Computed values

Formula & Theory & Remark & Activation barrier from the separately adsorbed reactants [eV] \\
\hline
conversion of adsorbed Al(C2H5)3 and adsorbed RuCl4 into adsorbed Al(C2H5)3Cl and adsorbed RuCl3 on Al/Ru-terminated RuAl(110) & rev-vdW-DF2 & this method missed its lab check; close to its periodic image, so may depend on the cell's size; the path's real top is probably higher; only an estimate, as no saddle converged; further bonds break past the saddle & 1.79 \\
Al(CH$_3$)$_2$Cl* + NiCl$_2$* → Al(CH$_3$)$_2$Cl$_2$* + NiCl* on NiAl(100) (Al termination) & rev-vdW-DF2 & this method missed its lab check; only an estimate, as no saddle converged; further bonds break past the saddle; the top lies below the separated reactants or products & 0.29 \\
MoF$_6$_ads + BH$_2$_ads → MoF$_5$_ads + BH$_2$F_ads over Mo(111) & RPBE//rev-vdW-DF2 & the path may rise further; only an estimate, as no saddle converged & 0.72 \\
W(110) surface reaction step Al(CH3)2(s) + WBr5(s) → Al(CH3)2Br(s) + WBr4(s), with (s) denoting an adsorbed surface species & RPBE//rev-vdW-DF2 & the saddle is mainly another motion than the bond's breaking; a reactant or product has no intact minimum; further bonds break past the saddle & 0.30 \\